Computed values

(0001)-oriented beta-Si<sub>3</sub>N<sub>4</sub> with surface concentrations of 6.0 NH<sub>2</sub>/nm2 and 6.0 NH/nm2, reaction N-AlEt2* + NH3 + NH3 → N-AlEt(NH2)* + C2H6 + NH3 (co-reactant's ligand exchange; following N-H* + AlEt3 → N-AlEt2* + C2H6; the grafted Al is bonded to one N and two NH2 of the surface), in-plane supercell area of 1.50 nm² by r²SCAN+rVV10 => new Al-N bond length in the product 1.77 Å
gallium nitride, Sn<sub>Ga</sub>-Cd<sub>Ga</sub> associate, charge +1, spin 1/2, about Cs symmetry, nucleus: Ga with 4 N at 1.94 to 1.95 Å, 4.35 Å from the atom with the most spin, mean of 2 alike by PBEsol on HSE06 geometries => C<sub>Q</sub>(⁶⁹Ga) 2.68 MHz, Voronoi spin population of the atom 0.001 electrons
bare anatase TiO2(101), surface Ti atom (bonded to 5 O, and to N of the adsorbate; 0.7 Å below the adsorbate-free surface's top heavy atom) beside the adsorbed product of the step Hf(NMe2)3* → Hf(NMe2)2* + NMe2* (earlier: Hf(NMe2)4 dissociates at its bond to NMe2), coverage 0.86 per nm² by r²SCAN ΔSCF on r²SCAN+rVV10 geometries (remark: its lab check passed, but had no case like this; its calibration, in a metal, may not carry over; the product may have lower forms; less sure, as electrons probably drifted into a level that the hole pulls down; less sure for a transition metal in a compound) => binding energy E<sub>b</sub> of the titanium 2p3/2 level with respect to the vacuum level of the surface without adsorbates (calibrated to one measured line) 462.83 eV
amorphous GaZnO_x (Ga/Zn = 5/1), O atom (neighbours Ga at 1.78 Å (which has 4 O), Ga at 1.79 Å (5 O); 2.93 Å from the defect) at an O vacancy (charge 0; the missing O was bonded to 3 Ga; nearest metals Ga at 1.4 Å, Ga at 1.5 Å, Ga at 2.1 Å, Ga at 3.2 Å and Ga at 3.3 Å), spectrum broadened by 1 eV, photon energies calibrated using the experimental ZnO peak by r²SCAN with a full core hole (remark: not checked against measurements; a learned potential made the glass) => cross section at the 1st of 3 maxima in the O K-edge NEXAFS spectrum 0.93 Mb, O K-edge absorption cross section at the 2nd of 3 peaks 0.79 Mb, O K-edge absorption cross section at the 3rd of 3 peaks 0.43 Mb